{"formula": "C-type Y₂O₃", "case": "Zr(Y)–F(O) complex, charge -1, spin 1/2, on the Y site with 6 O at a mean 2.28 Å, about C1 symmetry, nucleus: Y with 6 O at 2.24 to 2.38 Å, 3.71 Å from the atom with the most spin", "xc": "DFT-HSE06", "remark": "hardly checked against measurements for such a metal; the orbital term is left out, and may be large; the isotropic part lacks core polarization", "⁸⁹Y HFC principal value (smallest in magnitude) [MHz]": -18.1, "⁸⁹Y hyperfine A-tensor eigenvalue of second-largest magnitude [MHz]": -19.0, "⁸⁹Y hyperfine A-tensor eigenvalue of largest magnitude [MHz]": -27.3}